We ran RPBE//rev-vdW-DF2 on CH$_3$CH$_2$OH* dissociation to CH$_3$CH$_2$O* + H* on CH$_2$CHCH$_2$/Rh(111) with 3.0 CH$_2$CHCH$_2$ species/nm² (1.01 nm² surface supercell) (remark: it binds differently on the clean surface) and found that its transition-state energy relative to that on the clean surface, both referenced to the gas phase is 0.33 eV. We ran RPBE//rev-vdW-DF2 on CH$_3$CH(CH$_3$)OH* dissociation to CH$_3$C(CH$_3$)OH* + H* on CH$_2$CHCH$_2$/Ru(0001) with 2.9 CH$_2$CHCH$_2$ species/nm² (1.02 nm² surface supercell) (remark: it binds differently on the clean surface) and found that its transition-state energy relative to that on the clean surface, both referenced to the gas phase is 0.77 eV.